When As<sub>Ga</sub> in CuAu-type In<sub>0.5</sub>Ga<sub>0.5</sub>As (spin magnetic moments of 1 and 0 μB in charge states +1 and 0, respectively) is calculated with HISS, the mass-weighted displacement ΔQ between the charge states (+1/0) is 2.12 amu^½ Å and the largest displacement of an atom between the charge states (+1/0) is 0.09 Å.
We ran CCSD(T)//ωB97X-D3(BJ) on the gas-phase ion-pair formation e⁻ + Si(CH2tBu)F3 → SiF3⁻ + CH2tBu⁺ (rearranged) + e⁻ (remark: not checked against measurements) and found that its thermochemical threshold energy at 0 K is 8.47 eV.
When an O atom (neighbours Ga at 1.89 Å (which has 4 O), Zn at 1.97 Å (3 O), Zn at 2.06 Å (4 O), Zn at 2.28 Å (5 O); 2.22 Å from the defect) at an O vacancy (charge +2; the missing O was bonded to 4 Zn; nearest metals Zn at 2.1 Å, Zn at 2.4 Å, Zn at 2.6 Å, Zn at 3.0 Å and Ga at 3.2 Å) in amorphous Ga-Zn-O with Ga:Zn = 1:5 (broadening width 1 eV, energies corrected to reproduce the experimental peak in ZnO) is calculated with r2SCAN with half a core hole (remark: not checked against measurements; a learned potential made the glass; includes a lasting rearrangement of the glass), the peak cross-section of the O K-edge absorption (1st of 2 peaks) is 1.16 Mb and the peak cross-section of the O K-edge absorption (2nd of 2 peaks) is 0.56 Mb.
When Fe<sub>i</sub> in hexagonal gallium(III) nitride (q = +2, S = 4/2, n<sub>def</sub> = 1×10²⁰ cm⁻³, without phonon–carrier scattering, orientational average) is calculated with r2SCAN + T-matrix and Boltzmann transport (remark: this method missed its lab check on dopants that give free carriers; the defect's scattering is probably a little low; leaves out scattering by the defect's spin or reorientation), the reduction of the lattice thermal conductivity at 300 K is 62 % and the added thermal resistivity at 300 K is 6.9 m K/kW.
We ran r²SCAN on Fe<sub>i</sub> in ferroelectric LN and found that its distance from the Fe atom to its nearest neighbour, O (charge +6) is 1.84 Å and its distance from the Fe atom to its nearest neighbour, O (charge -2) is 2.03 Å.
When a nearest-neighbor Cl<sub>O</sub>–N<sub>O</sub> pair in monoclinic zirconium oxide (P2<sub>1</sub>/c, monoclinic) (charge -1, spin 1/2, on the O site with 4 Zr at a mean 2.21 Å and the O site with 3 Zr at a mean 2.09 Å, about C1 symmetry, nucleus: Zr with 7 O at 2.04 to 2.31 Å, 3.27 Å from the atom with the most spin) is calculated with HSE06 (remark: hardly checked against measurements for such a metal; much of the isotropic part may be the PAW potential's error; the isotropic part is numerically unsure by about 3 MHz; the orbital term is left out, and may be large; the isotropic part lacks core polarization), the principal ⁹¹Zr hyperfine value (smallest in size) is 3.01 MHz, the principal ⁹¹Zr hyperfine value (middle in size) is 4.59 MHz and the principal ⁹¹Zr hyperfine value (largest in size) is 5.56 MHz.
We ran HSE06 on P on Ga's site in GaAlSb2 (P-4m2) (an ordered alloy) (remark: a charge may not be stable; spin-orbit coupling matters here, and is left out) and found that its transition level above valence band (+2/+1) is 0.28 eV and its transition level below conduction band (+2/+1) is 0.81 eV.
We ran HSE06 ΔSCF on r2SCAN+rVV10 geometries on a C atom (in C6H17HfN2; bonded to 3 H and N; 3.9 Å above the adsorbate-free surface's top heavy atom) of the adsorbed product of the step O-Hf(NEtMe)3* + H2 → O-HfH(NEtMe)2* + HNEtMe (earlier: Hf(NEtMe)4 binds at O-H and loses NEtMe as HNEtMe) on α-cristobalite SiO2(101) with 4.9 single silanols per nm² (coverage 0.61 per nm²) (remark: not checked against measurements; the product may have lower forms) and found that its core-level C 1s binding-energy shift (relative to C bonded to 3 H and N in gaseous Hf(NEtMe)4, a mean over 4 such atoms) is -0.12 eV.
When decohesion at a (10-10) layer of rhenium atoms substituting for tantalum in hexagonal tantalum mononitride (TaN) (P-6m2, hexagonal) (WC-type structure, 2.95 Re per nm² or 1 per 4 primitive cells of the plane, neutral cell, cut between atomic planes 1.70 Å apart, with N outermost on one side and Ta on the other, with Re on the relaxed surface after cleaving) is calculated with r²SCAN (remark: r2SCAN probably overstates the clean faces' magnetism; the clean faces are a reconstruction, which may need heat to form), the work function (of the face with Re, on the side cut with Ta outermost) is 4.14 eV.
When a C atom (bonded to 3 H and C; one of 2 alike) of intact adsorbed iPrOH on surface-hydroxylated m-HfO<sub>2</sub>(001) (7.6 OH_br/nm²) (surface coverage 0.95 nm⁻²) is calculated with HSE06 ΔSCF on r2SCAN+rVV10 geometries (remark: its lab check passed, but had no case like this), the core-level C 1s binding energy (from the vacuum level of the adsorbate-free surface, calibrated to one measured line) is 290.54 eV.
We ran RPBE on r2SCAN geometries on Rh<sub>Si</sub> in orthorhombic titanium disilicide (TiSi<sub>2</sub>) (Cmcm, orthorhombic) (lowest-energy inequivalent site, rich limits bounded by the elemental phases or spontaneous vacancy formation, competing compounds not considered) (remark: not checked against measurements) and found that its solution energy (Ti-rich, Rh from bulk Rh) is -1.52 eV and its solution energy (Si-rich, Rh from bulk Rh) is -0.83 eV.
When an O atom (bonded to 3 In and 1 Zn; 3.04 Å from the defect) at an O vacancy holding two H (charge 0; as two H on metals; the missing O was bonded to 3 In and 1 Ga; nearest metals Ga at 1.8 Å, In at 2.3 Å, In at 2.4 Å, In at 2.5 Å and In at 3.6 Å) in a-InGaZnO (In:Ga:Zn = 10:1:1) is calculated with r²SCAN (remark: such values missed their lab check; a learned potential made the glass; includes a lasting rearrangement of the glass), the quadrupole coupling C_Q of ¹⁷O is 3.34 MHz and the field-gradient asymmetry η is 0.19.
We ran HSE06+D3(BJ) on a NH-decorated O vacancy near the interface of amorphous Al<sub>2</sub>O<sub>3</sub> on a MoS<sub>2</sub> monolayer (at a depth of 1.5 Å in amorphous Al<sub>2</sub>O<sub>3</sub> from interface 1) (remark: one site in one model; not checked against measurements) and found that its binding energy (positive if bound) relative to a free NH radical (charge +1 before and after) is 5.13 eV and its binding energy (positive if bound) relative to a free NH radical (charge 0 before and after) is 7.21 eV.
When interstitial H in amorphous In-Si-Zn oxide (In:Si:Zn = 3:1:2) (145-atom sample no. 6) is calculated with DD-PBE0 + transition-state theory with r2SCAN prefactors (remark: a learned potential made the glass; the activation energy is too high, to judge by measurements on In-Ga-Zn oxides), the log10 of the defect's diffusivity in cm²/s (at 100 °C, Fermi level at the conduction band minimum, with trapping at charge -1) is -19.7, the log10 of the defect's diffusivity in cm²/s (at 200 °C, Fermi level at the conduction band minimum, with trapping at charge -1) is -15.7, the log10 of the defect's diffusivity in cm²/s (at 300 °C, Fermi level at the conduction band minimum, with trapping at charge -1) is -13.1 and the log10 of the defect's diffusivity in cm²/s (at 400 °C, Fermi level at the conduction band minimum, with trapping at charge -1) is -11.2.
We ran r²SCAN on hydrogen at the coincidence-lattice interface of iridium (111) with the (0001) face of β-phase Si<sub>3</sub>N<sub>4</sub> (A = 1.60 nm² per solute, coincidence lattice of 25:3 surface meshes, azimuthal rotation 30°, Si<sub>3</sub>N<sub>4</sub> strained by 3.2% and 3.2%) (remark: not checked against measurements; an idealized interface, with no sites tried inside the Si3N4) and found that its segregation energy from an interstitial site in bulk Ir (negative if bound) (most stable site) is -2.00 eV.
We ran HSE06 on r2SCAN+rVV10 geometries on Zn-W co-doped h-BN-like GaN (37.5% Zn, 12.5% W of cation sites), constrained to be planar (relaxed lattice parameters and positions (zero stress), one Ga<sub>24</sub>Zn<sub>18</sub>W<sub>6</sub>N<sub>48</sub> SQS, no configurational averaging) (remark: this method missed its lab check; an electronic state is unsure; a structure has almost no gap, so the k-mesh may be too coarse) and found that its calculated band gap (counting any defect levels) is 0.45 eV.
We ran LC-ωPBE-D3(BJ)/SMD//B3LYP-D4 with no outer waters on the aqueous complexation of the [Cu(H<sub>2</sub>O)<sub>4</sub>]⁺ cation by the C<sub>5</sub>H<sub>10</sub>NO<sub>2</sub>S⁻ anion to produce [Cu(C<sub>5</sub>H<sub>10</sub>NO<sub>2</sub>S)(H<sub>2</sub>O)<sub>2</sub>] + 2 H<sub>2</sub>O (ligand, in any protonation state: L-methioninate) (remark: the same calculation in ωB97M-V/SMD missed its lab check; the method's mean absolute error on like measurements is 10.4 log units) and found that its log10 of the binding constant at 25 °C is 17.0.
We ran transition-state theory on HSE06-D3(BJ)//r2SCAN+rVV10 on the reaction H(g) + NH2* → NH* + H2(g) (abstraction by a radical) at a surface C atom on (110) surface of diamond covered with hydrogen except at the reaction site (with an H-terminated C neighbour, 1.07 nm² supercell) (remark: r2SCAN+rVV10 missed its lab check on barriers) and found that its log10 of the rate of crossing the barrier in s⁻¹ (from the gas at 1 Torr, per free site, 700 °C) is 4.0, its log10 of the rate of crossing the barrier in s⁻¹ (from the gas at 1 Torr, per free site, 900 °C) is 4.1 and its log10 of the rate of crossing the barrier in s⁻¹ (from the gas at 1 Torr, per free site, 1100 °C) is 4.1.
We ran harmonic transition-state theory on r2SCAN+rVV10//rev-vdW-DF2 on the surface reaction HfH(NH)_ads → HfH_ads + NH_ads at the Hf/N-terminated (100) surface of HfN (remark: the same calculation in rev-vdW-DF2 missed its lab check on barriers) and found that its log10 of the forward rate constant in s⁻¹ (200 °C) is -13.5, its log10 of the forward rate constant in s⁻¹ (300 °C) is -9.0, its log10 of the forward rate constant in s⁻¹ (400 °C) is -5.7 and its log10 of the backward rate constant in s⁻¹ (300 °C, per site at unit coverages) is 9.8.
When a nearest-neighbor As<sub>Si</sub>–Mg<sub>Si</sub> pair in 4H-carborundum (lowest-energy structure taken separately for each charge) is calculated with r²SCAN (remark: not checked against measurements), the lowest principal value of the elastic dipole (positive if it expands the crystal) (charge 0) is 9.8 eV, the middle principal value of the elastic dipole (positive if it expands the crystal) (charge 0) is 14.1 eV and the highest principal value of the elastic dipole (positive if it expands the crystal) (charge 0) is 15.9 eV.
When a shorted metal-ferroelectric-metal structure of Pca2_1 Hf<sub>0.5</sub>Zr<sub>0.5</sub>O<sub>2</sub>(001) with Ta-terminated TaN(111) as top and bottom electrodes (8 cation planes thick, ordered alloy, rock-salt TaN strained to fit the film, abrupt single-domain model, polarization counted from cubic fluorite, with 1 O removed for each outermost cation at its top interface, polarized toward the top interface) is calculated with r2SCAN+rVV10 (remark: not checked against measurements; an electrode reconstructed), the out-of-plane electric field in the film (negative if it opposes the polarization) is -2.5 MV/cm.
We ran r²SCAN on diffusion of the pair of substitutional Ti and a vacancy on Rh sites along the Σ5 (310)[001] symmetric tilt grain boundary in CsCl-type RhAl (remark: not checked against measurements; not relaxed in its magnetic state) and found that its segregation energy from the same defect in bulk RhAl (negative if bound) is -1.65 eV.
When the decomposition (CH3)2NNH2* → N(CH3)2* + NH2* at 1.9 (EtCp) nm⁻² precoverage on Ir(111) (1.61 nm² cell) is calculated with r2SCAN+rVV10//rev-vdW-DF2 (remark: the same calculation in rev-vdW-DF2 missed its lab check on clean surfaces' barriers), the activation barrier from the adsorbed reactant is 0.19 eV.
When the band of the bend of CH bonded to two C and Ru (mixed with the skeletal bend at CH bonded to two C and Ru; the 4th highest in wavenumber of 5 such; 11 modes per cell) at the reacting site after the step RuCp2 → C10H9Ru* + H* (RuCp2 dissociates at a C-H bond of a ring) on Ru(0001), with a quarter layer of O in hcp hollows (2×2) (1.0 nm² cell) is calculated with r2SCAN+rVV10 (remark: such values missed their lab check in r2SCAN+rVV10; the product may have lower forms), the harmonic wavenumber of the band's lowest mode is 813 cm-1 and the harmonic wavenumber of the band's highest mode is 908 cm-1.